{"formula": "first Si-N hydrolysis intermediate (silicon nitride cluster model SiF3-NHSi(OH)3, H3PO4-assisted, aqueous)", "case": "3 further explicit waters, etchant at 1 mol/L, associative path; at this point: adduct", "xc": "B3LYP-D4/C-PCM", "r(Si–N_leaving) [Å]": 1.716, "Si–O bond distance (new bond) [Å]": 1.836, "angle between the newly formed bond and the leaving-group bond [degrees]": 91}
{"formula": "c-BN:S (F-43m) with S_N on 1.56% of N sites, 1.3×10²¹ cm⁻³", "case": "neutral dopants in a periodic supercell, undoped r2SCAN lattice parameters, without SOC", "xc": "DFT-r2SCAN", "remark": "the same calculation in HSE06 missed its lab check", "Fermi level relative to the valence band maximum [eV]": 5.307, "m*_opt (electrons) [m_0]": 0.429, "unscreened Drude plasma energy [eV]": 2.07}
{"formula": "IrTa", "sg": "Pmma", "xc": "DFT-r2SCAN", "remark": "not checked against measurements; the lattice has imaginary phonons at 295 K in one or more functionals", "ballistic-limit conductance per cross-sectional area, current crossing the (001) plane [×10¹⁵ S/m²]": 0.721, "ballistic-limit conductance per cross-sectional area, current crossing the (100) plane [×10¹⁵ S/m²]": 0.644, "ballistic-limit conductance per cross-sectional area, current crossing the (010) plane [×10¹⁵ S/m²]": 0.954, "ballistic-limit conductance per cross-sectional area, current crossing the (110) plane [×10¹⁵ S/m²]": 0.956, "ballistic-limit conductance per cross-sectional area, current crossing the (101) plane [×10¹⁵ S/m²]": 0.725, "ballistic-limit conductance per cross-sectional area, current crossing the (011) plane [×10¹⁵ S/m²]": 0.959}
{"formula": "Ru(10-10) with 1.1 F per nm² on its terrace", "case": "etch step *RuO2 + *F → RuO2F(g) (the Ru is an adatom, and takes F from the terrace), 0.92 nm² cell", "xc": "rev-vdW-DF2//r²SCAN+rVV10", "remark": "not checked against measurements; its electronic state is in doubt; r2SCAN+rVV10's magnetism here may be an artefact; the open-shell product is less sure", "overall reaction energy to the desorbed products [eV]": 6.33, "energy of the desorbed gaseous product relative to its adsorbed state [eV]": 5.85}
{"formula": "Si(001) with an overlayer of SiO2", "case": "O atom (bonded to 2 Si at 1.59 to 1.63 Å with an angle of 143°; 3.9 Å from the defect's centre; 0.2 Å into the Si from the interface) at C on Si's site with added H (charge -1; 3.8 Å into the Si from the interface) in a stack", "xc": "PBEsol ΔSCF on HSE06 geometries", "remark": "atoms' shifts narrowly missed their lab check; one small model of the interface; includes this model's interface dipole", "core-level shift (CLS) of O 1s from its mean binding energy inside the pristine (defect-free) amorphous SiO2 [eV]": -1.56, "ΔE_init(O 1s) relative to the mean binding energy inside defect-free a-SiO2 [eV]": -0.65, "final-state shift ΔE_FS(O 1s) vs. the mean line inside a-SiO2 without the defect [eV]": -0.91}
{"formula": "Si0.5Ge0.5(100), OH-terminated Si and H-terminated Ge in each dimer, on alternate sides of the row", "case": "etch step (*GeH)(*Si)2Si(OH) + HF(g) → (*GeH)(*Si)SiF(OH) + *SiH (HF breaking the Si-Si back bond), initial-state d(Si–O) = 1.66 Å, d(Si–Si) = 2.35, 2.37 Å, d(Si–Ge) = 2.47 Å, 1.22 nm² surface cell", "xc": "transition-state theory on rev-vdW-DF2//r²SCAN+rVV10", "remark": "r2SCAN+rVV10 missed its lab check on barriers; one random arrangement of the alloy", "base-10 logarithm of the forward rate per unoccupied site in s⁻¹, from the gas at 1 Torr, 25 °C": -12.1, "base-10 logarithm of the forward rate per unoccupied site in s⁻¹, from the gas at 1 Torr, 250 °C": -5.7, "base-10 logarithm of the forward rate per unoccupied site in s⁻¹, from the gas at 1 Torr, 600 °C": -2.2, "log10 of the first-order rate constant in s⁻¹ for reaction of the adsorbed reactant at 25 °C": -12.1, "log10 of the first-order rate constant in s⁻¹ for reaction of the adsorbed reactant at 250 °C": -1.5, "log10 of the first-order rate constant in s⁻¹ for reaction of the adsorbed reactant at 600 °C": 4.2}
{"formula": "TiAl3", "sg": "I4/mmm", "case": "Cd migration by the vacancy mechanism, on Al's site, paired with a vacancy of Al", "xc": "DFT-r2SCAN", "remark": "this method missed its lab check; an upper bound", "activation energy for diffusion with a frozen-in vacancy concentration [eV]": 0.84}
{"formula": "bare Al(111)", "case": "surface Al atom (bonded to 9 Al, and to O of the adsorbate; 0.1 Å above the adsorbate-free surface's top heavy atom; one of 2 alike) beside reacted CO2 (split into O (on Al) and CO (on Al)), coverage 0.91 per nm²", "xc": "r²SCAN ΔSCF on r²SCAN+rVV10 geometries", "remark": "its lab check passed, but had no case like this; other products may be lower", "Al 2p3/2 core-level binding energy relative to E_F (calibrated against one experimental peak) [eV]": 73.10, "ΔE_B(Al 2p3/2) relative to the substrate line [eV]": 0.45, "Al 2p3/2 CLS in the initial-state approximation, relative to the substrate peak [eV]": 0.35, "final-state contribution to the Al 2p3/2 core-level shift relative to the substrate peak [eV]": 0.10}
{"formula": "3C-silicon carbide", "case": "substitutional cobalt impurity at the silicon site, total spin moment of 3 μB in the 0 charge state and 4 μB in the -1 charge state, with a metastable structure in the 0 charge state", "xc": "HSE06 + one-dimensional multiphonon theory", "remark": "the spin is unsure; other routes probably dominate; such values missed their lab check badly, and real capture can be far faster", "direct NMP electron capture cross section, 300 K, charge state 0 [cm²]": 3.1e-21, "direct NMP electron capture cross section, 150 K, charge state 0 [cm²]": 2.2e-21, "direct NMP electron capture cross section, 450 K, charge state 0 [cm²]": 6.7e-21, "direct multiphonon rate coefficient for electron capture at T = 300 K into the defect with initial charge q = 0 [cm³/s]": 6.5e-14, "local Arrhenius activation energy of the electron-capture cross-section σ_n at about 300 K, trap charge 0 before capture [eV]": 0.03}
{"formula": "Mo", "sg": "Im-3m", "case": "H-O pair (interstitial H and interstitial O), 108-site supercell", "xc": "PBEsol on rescaled r²SCAN geometries", "remark": "not checked against measurements", "binding energy (most stable structure identified, positive for attraction and negative for repulsion) [eV]": 0.207}
{"formula": "amorphous multicomponent oxide with In, Ga and Zn cations in a mole ratio of 2:3:1", "case": "O atom (bonded to 2 In and 1 Ga at 1.78 to 2.18 Å), no defects, quench #5", "xc": "r²SCAN with semicore states", "remark": "such values missed their lab check; a learned potential made the glass", "¹⁷O quadrupolar coupling constant C_Q [MHz]": 5.26}
{"formula": "beta-gallium(III) oxide", "case": "oxygen divacancy, net charge +1, electron spin 1/2, host O sites with 3 bonds to Ga averaging 1.91 Å and 3 averaging 1.87 Å, symmetry close to C1", "xc": "DD-PBE0 on HSE06 geometries", "remark": "this charge is never the stable one", "total spin-up minus spin-down population of the Ga atoms [electrons]": 0.69, "total spin-up minus spin-down population of the O atoms [electrons]": 0.31}
{"formula": "quartz (silica)", "sg": "P3221", "case": "potassium in an interstitial position next to a substitutional boron impurity at the silicon site, ground-state structure at each charge state q", "xc": "HSEsol", "remark": "the supercell may bias an open shell's anisotropy; not checked against measurements", "minimum principal component of the elastic dipole tensor, charge state +1, Fermi level at the valence band maximum (positive for expansion) [eV]": -3.2, "intermediate principal value of the elastic dipole tensor (positive = expansive) for charge state +1, Fermi level at the VBM [eV]": 9.7, "largest principal value of the elastic dipole tensor in charge state +1 with the Fermi level at the VBM (positive for lattice expansion) [eV]": 14.6}
{"formula": "diamond cubic silicon", "case": "nitrogen in an interstitial position next to a substitutional arsenic dopant, total spin moment of 1 μB in the +1 charge state and 0 μB in the 0 charge state", "xc": "DFT-r2SCAN", "remark": "one charge is never the lowest (negative U); one charge would lose its carrier to a band; such barriers missed their lab check, and real ones can be far lower", "classical barrier to hole trapping by the defect in charge state 0, from configuration-coordinate curves [eV]": 0.14}
{"formula": "non-crystalline Ga-Zn oxide of metal composition Ga:Zn = 2:1", "case": "Zn atom (bonded to 5 O; 2.70 Å from the defect) at interstitial H (charge -1; as a hydroxyl; nearest metals Ga at 2.3 Å, Zn at 2.4 Å, Ga at 2.5 Å, Ga at 2.5 Å and Zn at 2.7 Å)", "xc": "HSE06 on r²SCAN geometries", "remark": "such values missed their lab check; a learned potential made the glass; metals trap two of the electrons; includes a lasting rearrangement of the glass", "electric quadrupole interaction constant C_Q(⁶⁷Zn) [MHz]": 33.9}
{"formula": "the second transition state in the aqueous cleavage of the Ga-O bond of Ga(OH)2(H2O)-OGa(OH)2(H2O) (a cluster model of Ga2O3) by H2SO4", "case": "3 further explicit waters, etchant at 1 mol/L, its parts already together, a path on which the metal first binds the new group; at this point: Ga-O breaks and H transfer", "xc": "B3LYP-D4/C-PCM", "r(Ga–O_leaving) [Å]": 3.146, "magnitude of the imaginary wavenumber [cm^-1]": 54}
{"formula": "dissociation step *Hf(HF)(NH)F3 → *Hf(NH)F3 + *HF on the (100) facet of HfN terminated by both Hf and N", "xc": "r²SCAN+rVV10//rev-vdW-DF2", "remark": "the same calculation in rev-vdW-DF2 missed its lab check; freeing the products takes more than this barrier; a reactant or product has no intact minimum", "forward activation barrier from the adsorbed reactant [eV]": 0.45}
{"formula": "cation-codoped polar orthorhombic ZrO2 containing Mg (3.12% of cation sites) and Mo (3.12% of cation sites)", "case": "zero pressure, single Zr30MgMoO64 SQS realization, uniform (no nucleation or domain walls) switching via Pbcm with through-plane O displacement past the cations", "xc": "HSE06 on r²SCAN+rVV10 geometries", "theoretical energy band gap (at the transition state) [eV]": 3.07}
{"formula": "bridged organosilica glass (SiCOH) with 25% CH2 and 75% O bridges (simulated as Si32C16O48H32)", "case": "reaction Si-O + H2S → Si-SH + H-O of one molecule with one Si-O bond, single site chosen for a low-energy transition state: bond length 1.63 Å, Si under attack with 3 O and 1 C neighbors, departing O with 2 Si neighbors and a bond angle of 138°", "xc": "PBE0-D3(BJ) on r²SCAN+rVV10 geometries", "remark": "the glass is a bond-switching model", "theoretical E_g(Γ) before the molecule arrives [eV]": 7.13, "theoretical E_g(Γ) of the cell in the reactant complex [eV]": 6.79, "theoretical E_g(Γ) at the transition state [eV]": 6.61, "theoretical Γ-point band gap of the product supercell [eV]": 7.04}
{"formula": "reaction NiCp(NO)* → Ni(cyclo[CCHCHCHCH])(NO)* + H* on Ni/Si-terminated NiSi(111) precovered with 5.2 Cl per nm²", "case": "1.16 nm² surface supercell", "xc": "optB88-vdW//rev-vdW-DF2", "remark": "the same calculation in rev-vdW-DF2 missed its lab check on clean surfaces' barriers; the barrier may be too high, as the path starts above the reactants' lowest state; the layer rearranges into a higher form than its reference, and a lower one may exist; the search may have missed a lower arrangement of the layer", "apparent activation energy relative to the gas-phase reactant [eV]": 0.55, "ΔE_TS relative to the clean surface (gas-phase reference for both) [eV]": 1.65}
{"formula": "amorphous In-Ga-Zn oxide (In:Ga:Zn = 1:3:6)", "case": "O atom (bonded to 1 In, 1 Ga and 2 Zn; 3.33 Å from the defect) at an O vacancy (charge 0; the missing O was bonded to 1 Ga and 3 Zn; nearest metals Ga at 1.4 Å, Zn at 1.7 Å, Zn at 1.8 Å, Zn at 2.5 Å and Zn at 3.5 Å)", "xc": "LAK on r²SCAN geometries", "remark": "such values missed their lab check; a learned potential made the glass", "¹⁷O quadrupolar coupling constant C_Q [MHz]": -2.67}
{"formula": "PtF6(g) + 3 (CH3)3CNH2(g) → Pt(s) + 3 CH3C(CH2)NH2(g) + 3/2 C2H4(g) + 6 HF(g)", "xc": "CCSD(T) with measured sublimation enthalpies", "reaction enthalpy at 298 K [eV]": -6.37}
{"formula": "bare Pd(111)", "case": "C atom (bonded to H, 2 C and Hf; one of 5 alike) of intact adsorbed HfCp(NMe2)3, coverage 0.95 per nm²", "xc": "PBEsol ΔSCF on r²SCAN+rVV10 geometries", "remark": "its lab check passed, but had no case like this; the hole is probably overscreened in this small cell; a charge-transfer final state, so the main line may lie higher", "C 1s core-level binding energy relative to E_F (calibrated against one experimental peak) [eV]": 285.09}
{"formula": "pristine NiAl(110) surface", "case": "etch step CH3Cl(g) → CH3 (on 1 Al) + Cl (on 1 Al and 2 Ni) (CH3Cl breaking its C-Cl bond), surface unit cell of 0.92 nm²", "xc": "transition-state theory on RPBE//r²SCAN+rVV10", "remark": "not checked against measurements", "base-10 logarithm of the forward rate per unoccupied site in s⁻¹, from the gas at 1 Torr, 25 °C": -14.7, "base-10 logarithm of the forward rate per unoccupied site in s⁻¹, from the gas at 1 Torr, 250 °C": -6.9, "base-10 logarithm of the forward rate per unoccupied site in s⁻¹, from the gas at 1 Torr, 600 °C": -2.5}
{"formula": "MgF2 (110)", "case": "ligand transfer F* + AlCl(CH3)2 → CH3* + AlFCl(CH3), which hands CH3 to a top Mg atom (originally bonded to 5 F; already with 1 CH3 in place of as many F), surface unit cell of 1.58 nm²", "xc": "r²SCAN+rVV10", "remark": "the ligand ends on another atom", "zero-point vibrational energy correction to the overall reaction energy, separated reactants to separated products [eV]": -0.01}
{"formula": "polar orthorhombic Hf0.5Zr0.5O2 (space group Pca2₁)", "case": "(011) film, +2% biaxial strain, Hf16Zr16O64 SQS cell, homogeneous polarization switching via the tetragonal phase", "xc": "DFT-PBEsol", "remark": "not checked against measurements; the tetragonal structure is distorted", "spontaneous polarisation along c, taken as half the switched charge [μC/cm2]": 48.9}
{"formula": "Si3H8 adsorbate on the silicon-terminated (10-12) face of TaSi2 already covered by 11.8 additional silicon atoms per square nanometer", "case": "1.53 nm² surface supercell", "xc": "r²SCAN+rVV10//rev-vdW-DF2", "remark": "the same calculation in rev-vdW-DF2 missed its lab check on clean surfaces; an adsorbed state may be short-lived; it may split as it lands; the clean surface was searched harder than the layer; it binds differently on the clean surface", "ΔΔE_ads vs. clean surface (positive = weaker binding) [eV]": 0.61}
{"formula": "amorphous In-Ga-Zn oxide (In:Ga:Zn = 1:1:4)", "case": "O atom (neighbours Ga at 1.90 Å (which has 4 O), Ga at 1.93 Å (4 O), Zn at 2.04 Å (4 O), In at 2.33 Å (5 O); 3.16 Å from the defect) at an O vacancy (charge 0; the missing O was bonded to 2 In and 2 Zn; nearest metals In at 1.5 Å, Zn at 1.8 Å, Zn at 2.2 Å, Ga at 3.0 Å and In at 3.1 Å)", "xc": "r²SCAN with a full core hole", "remark": "such values missed their lab check; a learned potential made the glass", "change in oxygen K-edge X-ray absorption onset energy from that of the same atom without the defect [eV]": 0.86, "O K-edge absorption centroid shift relative to the same atom without the defect [eV]": 0.29}
{"formula": "bare Au(111)", "case": "ordered monolayer of the phosphonic acid C18H39O3P (R-PO(OH)2 → RPO3* + H2, R = octadecyl)", "xc": "r²SCAN+rVV10 on rev-vdW-DF2 geometries", "remark": "this kind of calculation missed its lab check; without the herringbone reconstruction", "most stable coverage by energy per molecule (among 3.43, 3.92 and 4.58) [molecules/nm²]": 4.58}
{"formula": "one Cd atom on free-standing graphene with a divacancy rebuilt as three pentagons and three heptagons", "xc": "HSE06+rVV10 on r²SCAN+rVV10 geometries", "remark": "not checked against measurements", "energy barrier for passing through the monolayer from the landing site [eV]": 7.07}
{"formula": "baddeleyite (zirconium dioxide)", "case": "substitutional strontium impurity at the zirconium site next to a substitutional niobium impurity at the zirconium site, ground-state structure at each charge state q", "xc": "DFT-HSE06", "remark": "not checked against measurements", "defect relaxation volume in charge state -1 at E_F = E_VBM [Å³]": 9.1, "relaxation volume in charge state -1 with the Fermi level at the conduction band minimum [Å³]": 9.7, "strain derivative of the defect formation energy, dE_f/dε, for biaxial tension in the (001) plane, q = -1, E_F at the VBM [meV/%]": -186, "strain coefficient of the formation energy for uniaxial stress along [100], tension positive, charge state q = -1, E_F = VBM [meV/%]": -85}
{"formula": "non-crystalline Ga-Zn oxide of metal composition Ga:Zn = 5:1", "case": "O atom (bonded to 3 Ga; 3.39 Å from the defect) at an O vacancy holding two H (charge 0; as two H on metals; the missing O was bonded to 3 Ga; nearest metals Ga at 1.9 Å, Ga at 2.1 Å, Ga at 2.6 Å, Ga at 3.0 Å and Ga at 3.4 Å)", "xc": "DFT-r2SCAN", "remark": "not checked against measurements; a learned potential made the glass; with the core hole its sign may differ", "initial-state O 1s core-level binding energy shift relative to the O average in the defect-free film [eV]": -0.12, "initial-state contribution to the O 1s binding energy shift, referenced to the same atom with no defect present [eV]": -0.22}